First-principles data

* BiSbSe<sub>2</sub>Te, point defect I<sub>Te</sub> in a sheet, sublattice concentration 1/7: DFT-LDA computed widest gap in the density of states around E<sub>F</sub> 0.719 eV, computed energy gap between occupied and unoccupied states 0.000 eV
* In<sub>5</sub>NP<sub>2</sub>As<sub>2</sub>(11-20) slab [#160], 6.2-Å-thick slab: DFT (PBE) conduction band minimum below the vacuum level 4.4 eV
* NaAgClBr(11-20) slab [#160], 6.1-Å-thick slab: DFT (PBEsol) γ<sub>surf</sub> 0.2 J/m^2
* MnCoP [#189]: DFT-LDA magnetic moment per atom 1.0 μB/atom [expt.: MnCoP (Pnma): saturation moment per atom = 1 μB (approximate)]
* MgBrI, sheet: revPBE+D3(BJ) (remark: doubtful) ionisation energy 6.0 eV
* ordered Ga<sub>0.8</sub>Al<sub>0.2</sub>As(100) slab [#82], 9.0-Å-thick slab: PBE+D4 computed E<sub>gap</sub> 0.8 eV [expt.: Ga0.8Al0.2As (alloy, F-43m): band gap = 1.7 eV (film, host layers of quantum well solar cell)]
* CdHgZnTe<sub>3</sub>(010) slab [#8], 4.6-Å-thick slab: DFT (PBEsol) conduction band minimum below the vacuum level 3.6 eV
* SnGeSi2O8 [Immm]: r2SCAN meta-GGA electron band mass 0.33 m_e